Simulation summary

Q: What does r2SCAN meta-GGA give for Ni4AuN [C2/c]?
A: The plasma frequency is 2.79 eV, the rms Fermi velocity is 2.20 ×10⁵ m/s, the resistivity times mean free path is 14.7 ×10⁻¹⁶ Ω m², the lowest plasma frequency is 2.40 eV, the highest plasma frequency is 3.06 eV and the resistivity times mean free path along best axis is 12.5 ×10⁻¹⁶ Ω m².

Q: What does r2SCAN+rVV10 give for BaAuSnTe3 [P21/m]?
A: The plasma frequency is 1.87 eV, the rms Fermi velocity is 3.64 ×10⁵ m/s, the resistivity times mean free path is 56.2 ×10⁻¹⁶ Ω m², the lowest plasma frequency is 1.19 eV, the highest plasma frequency is 2.67 eV and the resistivity times mean free path along best axis is 31.2 ×10⁻¹⁶ Ω m².

Q: What does r2SCAN meta-GGA give for Mg2In3Bi [P-1]?
A: The plasma frequency is 4.67 eV, the rms Fermi velocity is 7.82 ×10⁵ m/s, the resistivity times mean free path is 18.8 ×10⁻¹⁶ Ω m², the lowest plasma frequency is 3.70 eV, the highest plasma frequency is 5.26 eV and the resistivity times mean free path along best axis is 15.0 ×10⁻¹⁶ Ω m².

Q: What does r2SCAN+rVV10 give for Ag4GaTe5 [I4/m]?
A: The plasma frequency is 4.50 eV, the rms Fermi velocity is 6.26 ×10⁵ m/s, the resistivity times mean free path is 15.9 ×10⁻¹⁶ Ω m², the lowest plasma frequency is 4.28 eV, the highest plasma frequency is 4.92 eV and the resistivity times mean free path along best axis is 13.9 ×10⁻¹⁶ Ω m².

Q: What does r2SCAN meta-GGA give for Sc5NbCo6 [Immm]?
A: The plasma frequency is 3.74 eV, the rms Fermi velocity is 5.03 ×10⁵ m/s, the resistivity times mean free path is 18.0 ×10⁻¹⁶ Ω m², the lowest plasma frequency is 3.25 eV, the highest plasma frequency is 4.17 eV and the resistivity times mean free path along best axis is 14.6 ×10⁻¹⁶ Ω m².

Q: What does r2SCAN meta-GGA give for SrNiZn2 [R-3m]?
A: The plasma frequency is 5.26 eV, the rms Fermi velocity is 6.69 ×10⁵ m/s, the resistivity times mean free path is 13.0 ×10⁻¹⁶ Ω m², the lowest plasma frequency is 2.54 eV, the highest plasma frequency is 6.19 eV and the resistivity times mean free path along best axis is 9.81 ×10⁻¹⁶ Ω m².

Task: estimate the r2SCAN+rVV10 result for BaMgRuP [P4/nmm].
Answer: plasma frequency 3.76 eV, rms Fermi velocity 5.86 ×10⁵ m/s, resistivity times mean free path 24.6 ×10⁻¹⁶ Ω m², lowest plasma frequency 1.26 eV, highest plasma frequency 4.52 eV and resistivity times mean free path along best axis 17.6 ×10⁻¹⁶ Ω m²

Q: What does r2SCAN meta-GGA give for Ba2Ni5Zn12 [R-3m]?
A: The plasma frequency is 3.12 eV, the rms Fermi velocity is 3.37 ×10⁵ m/s, the resistivity times mean free path is 18.5 ×10⁻¹⁶ Ω m², the lowest plasma frequency is 2.96 eV, the highest plasma frequency is 3.42 eV and the resistivity times mean free path along best axis is 15.3 ×10⁻¹⁶ Ω m².

Q: What does r2SCAN meta-GGA give for Fe2CoZn [P4/mmm]?
A: The plasma frequency is 5.02 eV, the rms Fermi velocity is 5.19 ×10⁵ m/s, the resistivity times mean free path is 11.7 ×10⁻¹⁶ Ω m², the lowest plasma frequency is 4.72 eV, the highest plasma frequency is 5.16 eV and the resistivity times mean free path along best axis is 10.3 ×10⁻¹⁶ Ω m².

Task: estimate the r2SCAN meta-GGA result for Ni5Pd3 [P4/mmm].
Answer: plasma frequency 5.97 eV, rms Fermi velocity 3.96 ×10⁵ m/s, resistivity times mean free path 7.20 ×10⁻¹⁶ Ω m², lowest plasma frequency 4.97 eV, highest plasma frequency 6.42 eV and resistivity times mean free path along best axis 5.89 ×10⁻¹⁶ Ω m²

Q: What does r2SCAN meta-GGA give for BaTa2Nb2O6 [P4/mmm]?
A: The plasma frequency is 3.26 eV, the rms Fermi velocity is 5.49 ×10⁵ m/s, the resistivity times mean free path is 26.1 ×10⁻¹⁶ Ω m², the lowest plasma frequency is 2.94 eV, the highest plasma frequency is 3.41 eV and the resistivity times mean free path along best axis is 25.5 ×10⁻¹⁶ Ω m².

Task: estimate the r2SCAN meta-GGA result for Ca2NiIn2 [C2/m].
Answer: plasma frequency 3.66 eV, rms Fermi velocity 4.61 ×10⁵ m/s, resistivity times mean free path 18.7 ×10⁻¹⁶ Ω m², lowest plasma frequency 2.42 eV, highest plasma frequency 4.97 eV and resistivity times mean free path along best axis 11.1 ×10⁻¹⁶ Ω m²

Task: estimate the r2SCAN meta-GGA result for CaCoIrGe2 [I-4m2].
Answer: plasma frequency 3.72 eV, rms Fermi velocity 5.44 ×10⁵ m/s, resistivity times mean free path 19.9 ×10⁻¹⁶ Ω m², lowest plasma frequency 3.31 eV, highest plasma frequency 4.44 eV and resistivity times mean free path along best axis 15.1 ×10⁻¹⁶ Ω m²

Q: What does r2SCAN meta-GGA give for Y3NiPt2In3 [P-62m]?
A: The plasma frequency is 3.92 eV, the rms Fermi velocity is 3.81 ×10⁵ m/s, the resistivity times mean free path is 14.8 ×10⁻¹⁶ Ω m², the lowest plasma frequency is 3.05 eV, the highest plasma frequency is 5.24 eV and the resistivity times mean free path along best axis is 9.36 ×10⁻¹⁶ Ω m².

Q: What does r2SCAN meta-GGA give for Hf3Ti2In4 [C2/m]?
A: The plasma frequency is 1.85 eV, the rms Fermi velocity is 2.34 ×10⁵ m/s, the resistivity times mean free path is 36.8 ×10⁻¹⁶ Ω m², the lowest plasma frequency is 1.68 eV, the highest plasma frequency is 2.07 eV and the resistivity times mean free path along best axis is 31.3 ×10⁻¹⁶ Ω m².

Q: What does r2SCAN meta-GGA give for Ag2TeO4 [Pbam]?
A: The plasma frequency is 0.47 eV, the rms Fermi velocity is 1.96 ×10⁵ m/s, the resistivity times mean free path is 653 ×10⁻¹⁶ Ω m², the lowest plasma frequency is 0.42 eV, the highest plasma frequency is 0.51 eV and the resistivity times mean free path along best axis is 536 ×10⁻¹⁶ Ω m².